First-principles data

- Rb–Tl pair (neutral atoms, isolated), lowest state found, V(r)/(Z_1Z_2e²/4πε_0r): scalar-relativistic r2SCAN (remark: not checked against measurements; lacks spin-orbit coupling, which matters here) screening function (1.8 Å apart) 0.000562, screening function (2 Å apart) 0.000316, screening function (2.2 Å apart) 0.000170, screening function (2.4 Å apart) 8.36e-05, screening function (2.6 Å apart) 3.29e-05, screening function (2.8 Å apart) 5.18e-06